Simulation summary

According to r2SCAN-L, ZnPt3O6 (Cmmm) (element: O) has a mean ¹⁷O shielding slope Δ⟨σ⟩/(ΔV/V) of -4.92 ppm per % and a greatest oxygen-17 NMR shielding span of 165 ppm.